Computed values

| Compound | System | Theory | Remark | Log10 of the forward rate constant in s⁻¹ (200 °C) | Log10 of the forward rate constant in s⁻¹ (300 °C) | Log10 of the forward rate constant in s⁻¹ (400 °C) |
|---|---|---|---|---|---|---|
| reaction chd* → cyclo[CH2CHCHCHCHCH]* + H* on Ru(0001) precovered with 1.3 cod per nm² | 1.59 nm² cell, chd: 1,3-cyclohexadiene, cod: 1,5-cyclooctadiene | harmonic transition-state theory on rev-vdW-DF2 | this method missed its lab check on clean surfaces' barriers; an adsorbed state may be short-lived; may be too fast, as any rise to the separated fragments isn't counted | 13.0 | 13.1 | 13.1 |